Task: estimate the harmonic transition-state theory on rev-vdW-DF2 result for the reaction CH3OH* → CH2OH* + H* on Ru(0001) precovered with 1.9 (Cp) per nm² (1.59 nm² cell) (remark: this method missed its lab check on clean surfaces' barriers; any barrier to entering the layer is left out).
Answer: log10 of the probability of reaction per impinging gas molecule at 300 °C, provided the layer does not block it -4.1

Q: What does PBE0-D3(BJ)//ωB97X-D3(BJ) give for the RuF5·HN(CH3)2 adduct preceding gas-phase protolysis to Ru(N(CH3)2)F4 and HF (quartet) (remark: not checked against measurements)?
A: The H − H(separated reactants) at 298 K is -240.5 kJ/mol.